Ti3Nb2MoB4 (Amm2)
functional: r2SCAN
mean interband ε2 from 800 to 2500 nm: 31

WRhZn (P4/nmm)
functional: r2SCAN
mean interband ε2 from 800 to 2500 nm: 33